{"formula": "FeNi₃As₂", "sg": "P1̄", "xc": "r²SCAN", "⟨V_Bader⟩(Fe) [Å³]": 10.1, "⟨V_Bader⟩(Ni) [Å³]": 11.1, "⟨V_Bader⟩(As) [Å³]": 15.9}